PBEsol+SOC gives trigonal TiMnTe<sub>4</sub> (P-3m1) (under 2 GPa) a net magnetization of 0.45 Bohr magnetons per atom.

HSEsol predicts that orthorhombic CoCuPd<sub>8</sub> (Cmmm) has a net magnetization of 0.47 Bohr magnetons per atom.